{"compound": "missing O atom near the interface of amorphous Al2O3 with amorphous SiO2", "system": "d = 4.5 Å from interface 2 into a-SiO2, local coordination 2 × Si", "method": "HISS", "remark": "one site in one model; not converged with the cell's size; the same calculation in HSE06 missed its lab check", "+2/0 trap level above the valence band edge of amorphous Al2O3 [eV]": 3.68}
{"compound": "interstitial oxygen near the interface between amorphous Al2O3 and the underlying amorphous InGa3Zn2O8", "system": "2.9 Å inside a-Al2O3 from interface 2, Al coordination number 4 (q = +2) and 3 (q = -2)", "method": "HSE06", "remark": "one site in one model; a metastable level; the glass itself may hold the carrier; this method missed its lab check", "0/-1 trap level above the valence band edge of amorphous Al2O3 [eV]": 1.77, "separation between the amorphous Al2O3 conduction-band edge and the 0/-1 trap level, E_C − E_t [eV]": 3.67, "-1/-2 trap level above the valence band edge of amorphous InGa3Zn2O8 [eV]": 1.86, "separation between the amorphous InGa3Zn2O8 conduction-band edge and the -1/-2 trap level, E_C − E_t [eV]": 1.00, "-1/-2 trap level above the valence band edge of amorphous Al2O3 [eV]": 1.54, "separation between the amorphous Al2O3 conduction-band edge and the -1/-2 trap level, E_C − E_t [eV]": 3.90}